First-principles data

crystal	space group	theory	mean atomic volume [A^3/atom]
Be₄MgN₃	P-3m1, trigonal	r2SCAN	7.6
iron palladium	P4/nmm, tetragonal	r2SCAN	13.7